Computed values

Crystal; Case; Functional; Remark; Result
polar orthorhombic (Pca21) Hf0.5Zr0.5O2 with Ge on 6.25% of the cation sites; (001) film at -2% biaxial strain, one quasi-random Hf15Zr15Ge2O64 cell; r²SCAN+rVV10; -; "effective coordination number of germanium 5.7; average bond length of Ge 1.921 Å; effective coordination number of hafnium 6.7; average bond length of Hf 2.111 Å; effective coordination number of zirconium 6.7; average bond length of Zr 2.127 Å"
Ge-doped t-ZrO₂ (P42/nmc, 6.25% Ge on cation sites); ε_xx = ε_yy = +3% referred to the polar phase's (111) plane, this phase's own lowest-energy orientation, one SQS realization, Zr₃₀Ge₂O₆₄; r²SCAN+rVV10; the tetragonal cell is distorted, and is tetragonal only on average; "effective coordination number of germanium 4.0; average bond length of Ge 1.798 Å; effective coordination number of zirconium 6.3; average bond length of Zr 2.140 Å; effective coordination number of oxygen 2.9; average bond length of O 2.103 Å"